First-principles data

Calculations on Al₀.₇₅Sc₀.₂₅N (wurtzite, anion-site occupancy: C 2.08%, O 2.08%) (0 GPa, Al₃₆Sc₁₂CN₄₆O quasirandom supercell, single configuration) with LDA (remark: the same calculation in r2SCAN+rVV10 missed its lab check) yield an electromechanical coupling coefficient k_t² of 21.0 %.

Calculations on In-doped wurtzite AlN (16.7% of cations replaced), dopants in full columns along [0001] (Al₄₀In₈N₄₈ periodic cell, no epitaxial constraint, relaxed lattice) with PBEsol (remark: the same calculation in r2SCAN+rVV10 missed its lab check) yield an electromechanical coupling coefficient k_t² of 6.3 %.

With PBEsol, we obtain for wurtzite ZnO with Na on 4.17% of the cation sites and Sc on 4.17% of the cation sites (stress-free, one quasi-random Zn44Na2Sc2O48 cell) (remark: not checked against measurements) an electromechanical coupling coefficient k_t² of 8.7 %.

With HSE06, we obtain for AlN (wurtzite), Li content 4.17% and V content 4.17% of cation sites (0 GPa, Al₄₄Li₂V₂N₄₈ quasirandom supercell, single configuration) (remark: the same calculation in r2SCAN+rVV10 missed its lab check) an electromechanical coupling coefficient k_t² of 7.7 %.

With PBEsol, we obtain for wurtzite GaN with Li on 4.17% of the cation sites and Si on 8.33% of the cation sites (stress-free, one quasi-random Ga42Si4Li2N48 cell) (remark: not checked against measurements) an electromechanical coupling coefficient k_t² of 1.6 %.

Calculations on scandium-doped wurtzite AlN (8.33% of cation sites) ((0001) epitaxial film, 0% biaxial strain, alloy modeled by one Al₄₄Sc₄N₄₈ SQS) with r2SCAN+rVV10 (remark: this method missed its lab check) yield an electromechanical coupling coefficient k_t² of 9.5 %.

With r2SCAN+rVV10, we obtain for wurtzite GaN with Ca on 8.33% of the cation sites and Ta on 4.17% of the cation sites (stress-free, one quasi-random Ga42Ca4Ta2N48 cell) (remark: not checked against measurements) an electromechanical coupling coefficient k_t² of 3.1 %.

With r²SCAN, we obtain for GaN (wurtzite), Sr content 12.5% and Hf content 12.5% of cation sites (0 GPa, Ga₃₆Sr₆Hf₆N₄₈ quasirandom supercell, single configuration) (remark: not checked against measurements) an electromechanical coupling coefficient k_t² of 2.5 %.